DFT results

crystal	symmetry	case	theory	remark	result
CoSi	P213	free-standing 1.1 nm thick (100) film, 20 atomic layers, both faces Co/Si-terminated and cut 0.87 Å above the next Co/Si layer, with 5.2 Cl atoms/nm² adsorbed in an ordered layer on the top face, 300 K, current along the more conductive in-plane <100> axis, by projection on atomic spheres	DFT-r2SCAN	magnetic here, unlike the bulk, perhaps spuriously; functionals differ widely on its moments	fraction of the ballistic conductance carried by the adsorbed Cl atoms 0.8 %; fraction of the ballistic conductance carried by layer 1 from the top (Co) 13.1 %; fraction of the ballistic conductance carried by layer 2 from the top (Si) 0.3 %; fraction of the ballistic conductance carried by layer 3 from the top (Si) 1.0 %; fraction of the ballistic conductance carried by layer 4 from the top (Co) 4.5 %; fraction of the ballistic conductance carried by layer 5 from the top (Co) 4.7 %
IrAl	Pm-3m	free-standing 5.08 nm thick (110) film, 24 atomic layers, 300 K, current along [001], by projection on atomic spheres	DFT-r2SCAN	-	G_layer/G_total (ballistic, layer 7 from the top, Al/Ir) 3.4 %; G_layer/G_total (ballistic, layer 8 from the top, Al/Ir) 3.5 %; G_layer/G_total (ballistic, layer 9 from the top, Al/Ir) 3.3 %; G_layer/G_total (ballistic, layer 10 from the top, Al/Ir) 3.3 %; G_layer/G_total (ballistic, layer 11 from the top, Al/Ir) 3.3 %; G_layer/G_total (ballistic, layer 12 from the top, Al/Ir) 3.3 %
Cu	Fm-3m, No. 225	freestanding 1.07-nm-thick (100)-oriented thin film, 6-atomic-layer slab, ordered Cl adsorption on the top side at 7.8 × 10¹⁴ atoms/cm², conduction along [011] at 300 K, site-projected within atomic spheres	DFT-r2SCAN	-	ballistic conductance projected onto layer 6 from the top, normalized to the total 15.6 %